First-principles data

## orthorhombic Na$_2$Si$_2$S$_5$ [Cmcm]
HSE06 results
electronic part of the relative permittivity (ε$_{el}$): 3.67
refr. index: 1.92
n$_{max}$ − n$_{min}$: 0.008
reflectance R (hν < E$_g$): 0.099
electronic contribution to the polarizability: 23.7 Å³ per formula unit

## orthorhombic AgPdRhO$_4$ [Imma], at a temperature of 600 K
r2SCAN results
cutoff frequency for 50% of the phonon heat transport: 131 cm-1
cutoff frequency for 90% of the phonon heat transport: 312 cm-1

## rhombohedral InSiTe [R-3m]
r2SCAN+rVV10 results
In phonon band center: 120 cm-1
Si phonon band center: 290 cm-1
Te phonon band center: 107 cm-1

## monoclinic BaNiN$_3$ [C2/m]
r2SCAN results
mean polar LO phonon energy: 31 meV